Calculations on a nitrogen–carbon defect pair (N<sub>O</sub>–C<sub>Al</sub>) in sapphire (aluminum(III) oxide) with HSE06 (remark: C_Al–N_O(+4) has rearranged away from the named sites; N_O(+4) may not be converged) yield an association energy (E<sub>F</sub> at the VBM, positive = bound) of 1.71 eV. Calculations on a niobium–barium defect pair (Nb<sub>Hf</sub>–Ba<sub>Hf</sub>) in monoclinic hafnium(IV) oxide with HSE06 (remark: the host may rearrange around Ba_Hf–Nb_Hf(+2); a lower state of Ba_Hf–Nb_Hf(+2) may be missing; the host may rearrange around Ba_Hf(+1); a lower state of Ba_Hf(+1) may be missing) yield an association energy (Fermi level at the host's own trapped hole's level, positive = bound) of 0.19 eV. Calculations on a hafnium–aluminum defect pair (Hf<sub>Si</sub>–Al<sub>Si</sub>) in beta-trisilicon tetranitride with r2SCAN (remark: some electrons of Al_Si–Hf_Si(-2) may be the host's own) yield an association energy (Al<sub>Si</sub><sup>-</sup> + Hf<sub>Si</sub><sup>-</sup> -> (Al<sub>Si</sub>-Hf<sub>Si</sub>)<sup>2-</sup>, positive = bound) of -0.52 eV. Calculations on an oxygen–oxygen defect pair (O<sub>N</sub>–O<sub>N</sub>) in c-boron nitride with HSE06 yield an association energy (E<sub>F</sub> at the VBM, positive = bound) of -0.75 eV, an association energy (E<sub>F</sub> at midgap, positive = bound) of -0.75 eV, an association energy (E<sub>F</sub> at the CBM, positive = bound) of 1.29 eV and an association energy (neutral defects, positive = bound) of 2.07 eV. Calculations on an yttrium–oxygen divacancy (V<sub>Y</sub>–V<sub>O</sub>) in cubic yttrium sesquioxide with r2SCAN yield an association energy (V<sub>O</sub><sup>2+</sup> + V<sub>Y</sub><sup>3-</sup> -> (V<sub>O</sub>-V<sub>Y</sub>)<sup>-</sup>, positive = bound) of 2.88 eV, an association energy (V<sub>O</sub><sup>+</sup> + V<sub>Y</sub><sup>3-</sup> -> (V<sub>O</sub>-V<sub>Y</sub>)<sup>2-</sup>, positive = bound) of 1.57 eV and an association energy (V<sub>O</sub><sup>0</sup> + V<sub>Y</sub><sup>3-</sup> -> (V<sub>O</sub>-V<sub>Y</sub>)<sup>3-</sup>, positive = bound) of 0.37 eV. Calculations on a sulfur–aluminum defect pair (S<sub>O</sub>–Al<sub>Ga</sub>) in beta-gallium sesquioxide [C2/m] with r2SCAN yield an association energy (Al<sub>Ga</sub><sup>0</sup> + S<sub>O</sub><sup>2+</sup> -> (Al<sub>Ga</sub>-S<sub>O</sub>)<sup>2+</sup>, positive = bound) of -0.12 eV and an association energy (Al<sub>Ga</sub><sup>0</sup> + S<sub>O</sub><sup>0</sup> -> (Al<sub>Ga</sub>-S<sub>O</sub>)<sup>0</sup>, positive = bound) of -0.20 eV. Calculations on F on C's site next to a vacancy of C in 4H-SiC [P63mc] with HSE06 yield an association energy (E<sub>F</sub> at the VBM, positive = bound) of -1.81 eV, an association energy (E<sub>F</sub> at midgap, positive = bound) of 1.35 eV, an association energy (E<sub>F</sub> at the CBM, positive = bound) of 2.34 eV and an association energy (neutral defects, positive = bound) of 2.34 eV. With PBE0, we obtain for a lithium–carbon defect pair (Li<sub>Al</sub>–C<sub>N</sub>) in wurtzite aluminium nitride [P6<sub>3</sub>mc] (remark: C_N–Li_Al(+4) can rearrange into a lower defect; C_N–Li_Al(+4) may not be converged; C_N–Li_Al can rearrange into a lower defect) an association energy (C<sub>N</sub><sup>3+</sup> + Li<sub>Al</sub><sup>+</sup> -> (C<sub>N</sub>-Li<sub>Al</sub>)<sup>4+</sup>, positive = bound) of 5.90 eV.